First-principles data

Yb₃Si₅ in No. 189 / r2SCAN meta-GGA / σ_abs/V for a small spherical nanoparticle in water at λ = 400–700 nm: 14 μm²/μm³ / σ_abs/V for a small spherical nanoparticle in water at λ = 700–1350 nm: 6.1 μm²/μm³